DFT results

Q: What does harmonic transition-state theory on RPBE//rev-vdW-DF2 give for the reaction Rh(MeCp)* + O* → Rh(cyclo[C(CH2)CHCHCHCH])* + OH* on Rh(111) (remark: the barrier may be too low, as DFT didn't follow the whole path)?
A: The lg(kf/s⁻¹) at 200 °C, site-normalised, unit coverages is 0.9, the lg(kf/s⁻¹) at 300 °C, site-normalised, unit coverages is 2.9, the lg(kf/s⁻¹) at 400 °C, site-normalised, unit coverages is 4.3 and the log10 kb (s⁻¹ per site, unit coverages) at 300 °C is 11.5.